Simulation summary

Compound & Symmetry & Method & Polycrystalline shear modulus in the Voigt-Reuss-Hill approximation [GPa] & E$_{Hill}$ [GPa] & Frequency of the highest optical mode at Γ in the computed cell [cm-1] & ν$_{H}$ & Polycrystalline longitudinal sound velocity [km/s] & S-wave velocity of the polycrystalline material [km/s] \\
\hline
GaAl3As2Bi2 & Cm & PET-OMAD-S (machine-learned potential) & 24.11 & 62.64 & 338.6 & 0.299 & 3.904 & 2.091 \\